ordered NbSe1.5Te0.5, nanosheet, +3% biaxial strain in its plane / rev-vdW-DF2 (remark: doubtful) / E_vac − EF: 5.7 eV
ordered InP0.2Sb0.8 (R3m) / rSCAN (remark: doubtful: it includes the strain energy of another functional's geometry) / enthalpy of formation: -0.2 eV/atom
Al2 La1 O6 Ti1 (R32), on the lattice of LaYAl2O6 / MACE-MPA-0 (machine-learned potential) / frequency of the lowest Γ-point optical mode (negative values denote imaginary frequencies): -213.8 1/cm
ordered Mg0.5Cd0.5S0.5Se0.5 (R3m) / PET-OMAD-S (machine-learned potential) / isotropic shear modulus μ (Hill approximation): 36.52 GPa / modulus of elasticity (Hill average): 93.42 GPa / c11: 119.2 GPa / c12: 43.98 GPa / c13: 47.52 GPa / c33: 118.3 GPa
Zr6NbN7 (R-3m), -0.5% biaxial strain in the (0001) plane / DFT (PBEsol) / average DOS within approximately ±0.4 eV of the Fermi level: 0.332 states/eV per atom / strain energy: 0.809 meV atom⁻¹ / mean in-plane stress σ∥ (positive = tensile): -2.280 GPa
ScAlBN3 (P-3m1) / rVV10 / average DOS within approximately ±0.4 eV of the Fermi level: 0.401 states/eV per atom
MgZnO2 (Cm), +2% biaxial strain in the (100) plane, other dimensions held / DFT (r2SCAN) / electron effective mass m*: 0.29 m_0
ordered Hf0.5Zr0.5O2 (Pc), +2.4% uniaxial strain along [010] / MACE-MPA-0 (machine-learned potential) / V/N: 12 Å³ per atom